{"compound": "strontium niobium nickel arsenide (SrNbNiAs2)", "space_group": "I-4m2, tetragonal", "method": "PET-OMat-S (machine-learned potential)", "ΔHf [eV per atom]": -0.67}
{"compound": "defect stannite zinc gallium selenide", "method": "WC", "ΔHf [eV per atom]": -0.62}
{"compound": "MgInAlO4", "space_group": "R3m", "method": "DFT-r2SCAN", "ΔHf [eV per atom]": -2.72}
{"compound": "BeGeN2", "space_group": "I-42d", "method": "PET-MAD-S 1.6 (machine-learned potential)", "ΔHf [eV per atom]": -0.80}
{"compound": "Cs2SCl6", "space_group": "Fm-3m, cubic", "method": "WC", "ΔHf [eV per atom]": -1.13}
{"compound": "Ta2NbSiC4", "space_group": "P3m1, trigonal", "method": "DFT-r2SCAN", "ΔHf [eV per atom]": -0.08}
{"compound": "strontium mercury silicide (SrHgSi)", "space_group": "P63/mmc, hexagonal", "method": "DFT-r2SCAN", "ΔHf [eV per atom]": -0.49}
{"compound": "strontium hafnium sulfide (Sr2HfS4)", "space_group": "I4/mmm, tetragonal", "method": "PET-OMat-S (machine-learned potential)", "ΔHf [eV per atom]": -1.83}
{"compound": "KICl2", "space_group": "P63/mmc", "method": "SCAN+rVV10", "remark": "doubtful: it includes the strain energy of another functional's geometry", "ΔHf [eV per atom]": -1.34}
{"compound": "CsCa4P2As", "space_group": "P4/mmm, tetragonal", "method": "r2SCAN+D3(BJ)", "ΔHf [eV per atom]": -1.09}
{"compound": "AgSbSe2 (silver antimony selenide)", "space_group": "Pnma, orthorhombic", "method": "MACE-MPA-0+D3(BJ) (machine-learned potential)", "ΔHf [eV per atom]": -0.18, "measured": "AgSbSe2 (Fm-3m): formation enthalpy = -91 kJ/mol, or -0.236 eV/atom (298 K, EMF)"}
{"compound": "LiAlSe2 (lithium aluminum selenide)", "space_group": "I-42d, tetragonal", "method": "AM05", "ΔHf [eV per atom]": -1.04}
{"compound": "calcium magnesium fluoride (Ca2MgF6)", "space_group": "I4/mmm, tetragonal", "method": "DFT-r2SCAN", "ΔHf [eV per atom]": -3.95}
{"compound": "hafnium tungsten sulfide (HfW2S6)", "space_group": "P-31m, trigonal", "method": "rVV10", "ΔHf [eV per atom]": -0.92}
{"compound": "WRuNi2 intermetallic", "space_group": "P4/mmm, tetragonal", "method": "DFT (LDA)", "ΔHf [eV per atom]": -0.06}
{"compound": "WMoGe4", "space_group": "Cmmm", "method": "DFT-r2SCAN", "ΔHf [eV per atom]": 0.01}
{"compound": "HfScPdAu3 intermetallic", "space_group": "Imm2, orthorhombic", "method": "TM", "ΔHf [eV per atom]": -0.73}
{"compound": "Si2C3", "space_group": "I-4m2, tetragonal", "method": "revTPSS", "remark": "doubtful: it includes the strain energy of another functional's geometry", "ΔHf [eV per atom]": -0.01}
{"compound": "Ca2SiGe3O10", "space_group": "P-1", "method": "DFT-r2SCAN", "ΔHf [eV per atom]": -2.47}
{"compound": "In3GaTe2Se2", "space_group": "Cm", "method": "r2SCAN+D3(BJ)", "ΔHf [eV per atom]": -0.52}
{"compound": "magnesium iron oxide (MgFeO2)", "space_group": "P4/mmm, tetragonal", "method": "DFT-PBEsol", "ΔHf [eV per atom]": -1.77}
{"compound": "Sc4InYN6", "space_group": "C2/m", "method": "r2SCAN+D3(BJ)+SOC", "ΔHf [eV per atom]": -1.82}
{"compound": "ZnTl2Se4", "space_group": "I-42m", "method": "PET-MAD-S 1.6 (machine-learned potential)", "ΔHf [eV per atom]": -0.44}
{"compound": "sodium rhodium telluride (NaRhTe2)", "space_group": "R-3m, rhombohedral", "method": "DFT-PBEsol", "ΔHf [eV per atom]": -0.54}
{"compound": "Na3As-type lithium phosphide", "method": "PET-OMat-S+D3(BJ) (machine-learned potential)", "ΔHf [eV per atom]": -0.79}
{"compound": "Zn2GeSiSb3P", "space_group": "P1", "method": "PET-OMAD-S (machine-learned potential)", "ΔHf [eV per atom]": -0.02}
{"compound": "Zr2NiPb intermetallic", "space_group": "P21/m, monoclinic", "method": "DFT-r2SCAN", "ΔHf [eV per atom]": -0.32}
{"compound": "In2Al2AsSb3", "space_group": "R3m", "method": "PET-MAD-S 1.6 (machine-learned potential)", "ΔHf [eV per atom]": -0.28}
{"compound": "Pb5Se3Te2", "space_group": "C2/m", "method": "DFT-r2SCAN", "ΔHf [eV per atom]": -0.60}
{"compound": "InGeTe", "space_group": "R-3m, rhombohedral", "method": "DFT-r2SCAN", "remark": "doubtful: it includes the strain energy of another functional's geometry", "ΔHf [eV per atom]": -0.28}
{"compound": "AsBi4P", "space_group": "Cm, monoclinic", "method": "rVV10", "ΔHf [eV per atom]": 0.10}
{"compound": "Pt2Au intermetallic", "space_group": "Immm, orthorhombic", "method": "DFT-HSE06", "remark": "doubtful: it includes the strain energy of another functional's geometry", "ΔHf [eV per atom]": 0.08}